diffusion of the pair of substitutional Si and a vacancy on Ta sites along the Σ7 (21-30) twin boundary in WC-type TaN by RPBE (remark: not checked against measurements; not relaxed in its magnetic state) -> segregation energy from the same defect in bulk TaN (negative if bound) -1.38 eV